{"compound": "Ga2Mg3S6", "space_group": "R-3m, rhombohedral", "method": "HSE06", "calculated minimum direct band gap [eV]": 2.37}
{"compound": "HfTe", "space_group": "P4/nmm", "method": "optB86b-vdW", "formation energy per atom [eV atom⁻¹]": -0.7}
{"compound": "Y2CdGe2", "space_group": "P4/mbm", "method": "r2SCAN", "incompressibility [GPa]": 80}
{"compound": "Cr2MgNb2S8", "space_group": "Imm2, orthorhombic", "system": "(110) surface plane", "method": "r2SCAN", "ionization energy [eV]": 5.5}
{"compound": "BaGeLi2Te4", "space_group": "I-42m, tetragonal", "method": "r2SCAN with independent particles and HSE06's gap", "difference in optical absorption threshold between polarizations [eV]": 0.04, "IPA optical dielectric constant": 6.62, "photovoltaic efficiency limit for an absorber thickness of 30 nm [%]": 2.4, "linear absorption coefficient at a wavelength of 589 nm [per μm]": 0.88}
{"compound": "Lu3AlO6", "space_group": "Cmc21", "method": "r2SCAN+rVV10", "modulus of rigidity (G) [GPa]": 79, "Young's modulus (Y) [GPa]": 205}
{"compound": "potassium tetratitanate", "space_group": "C2/m, monoclinic", "method": "r2SCAN", "highest principal lattice thermal conductivity (LTC) at room temperature from an r2SCAN phonon BTE calculation [W/m·K]": 4.17}
{"compound": "BaInZn", "space_group": "Pnma, orthorhombic", "method": "r2SCAN", "formation energy per atom [eV atom⁻¹]": -0.4}
{"compound": "barium ferrate(VI)", "space_group": "I4_1/a, tetragonal", "method": "r2SCAN", "crystallographic density Dx [g/cm³]": 4.61, "signed distance to the hull of all other phases (positive above) [meV per atom]": 29, "crystal binding energy relative to isolated atoms [eV atom⁻¹]": 4.87}
{"compound": "Lu2O6W", "space_group": "P2_12_12_1, orthorhombic", "method": "HSE06", "calculated minimum direct band gap [eV]": 5.01}
{"compound": "Na5Pd2Tl5", "space_group": "C2/m, monoclinic", "system": "(110) surface plane", "method": "r2SCAN", "remark": "perhaps lowered by a distortion", "surface energy γ [J/m^2]": 0.3}
{"compound": "IrLi4O4", "space_group": "I4/m, tetragonal", "method": "Meep, on r2SCAN with the gap of HSE06", "WGP extinction ratio at 365 nm [dB]": 1.7, "optical transmission through the wire-grid polarizer (WGP) at 365 nm [%]": 91}
{"compound": "PrMgGa3", "space_group": "Cmcm", "method": "r2SCAN", "atomic volume [Å^3/atom]": 22}
{"compound": "Mg3TiNi2", "space_group": "Fd-3m", "method": "r2SCAN", "formation energy per atom [eV atom⁻¹]": -0.2}
{"compound": "magnesium metavanadate", "space_group": "P-1, triclinic", "system": "gap: HSE06, wavelength: 225, period: 91, width: 27, height: 136", "method": "Meep, on r2SCAN+U with the gap of HSE06", "WGP extinction ratio at 225 nm [dB]": 34.9, "optical transmission through the wire-grid polarizer (WGP) at 225 nm [%]": 45}
{"compound": "O7Si2V2", "space_group": "Fd-3m, cubic", "method": "Meep, on r2SCAN+rVV10 with the gap of HSE06", "WGP extinction ratio at 193 nm [dB]": 16.7, "optical transmission through the wire-grid polarizer (WGP) at 193 nm [%]": 40}